Calculated properties

AlN in Fm-3m
functional: PET-OMat-S (machine-learned potential)
arithmetic mean of the Voigt and Reuss shear moduli: 187.5 GPa
Young's modulus (Voigt–Reuss–Hill average): 441.3 GPa
second-order elastic constant C11: 378.7 GPa
second-order elastic constant C12: 151.8 GPa
second-order elastic constant C44: 262.6 GPa
lab value: AlN (P63mc): shear modulus 127 GPa (typical polycrystalline ceramic, density 3.23 g/cm3); AlN (hexagonal, P63mc): Young's modulus 345 GPa

trigonal ordered AlP₀.₅As₀.₅ in P3m1
functional: DFT (PBEsol)
arithmetic mean of the Voigt and Reuss shear moduli: 40.89 GPa
Young's modulus (Voigt–Reuss–Hill average): 104.7 GPa
second-order elastic constant C11: 139.7 GPa
second-order elastic constant C12: 55.61 GPa
second-order elastic constant C13: 40.76 GPa

rhombohedral TaHfSi₂ in R3̄m
functional: MACE-MPA-0 (machine-learned potential)
arithmetic mean of the Voigt and Reuss shear moduli: 67.63 GPa
Young's modulus (Voigt–Reuss–Hill average): 171.5 GPa
second-order elastic constant C11: 206.0 GPa
second-order elastic constant C12: 56.83 GPa
second-order elastic constant C13: 100.5 GPa
second-order elastic constant C33: 184.1 GPa

trigonal Ru₂RhNi in P3m1
functional: PET-OMat-S (machine-learned potential)
arithmetic mean of the Voigt and Reuss shear moduli: 117.9 GPa
Young's modulus (Voigt–Reuss–Hill average): 305.6 GPa
second-order elastic constant C11: 430.8 GPa
second-order elastic constant C12: 155.1 GPa
second-order elastic constant C13: 159.3 GPa
second-order elastic constant C33: 444.3 GPa